DFT results

[HSE06] orthorhombic In4N3As (space group Pmm2), Si at the In position (next to 2 N), 1 in every 16 substituted (remark: doubtful: it includes the strain energy of another functional's geometry): substitution energy = -0.73 eV
[PBEsol] InGaZnO4 (space group R3m), Co substituting for Ga, 1 in 4: substitution energy = 3.12 eV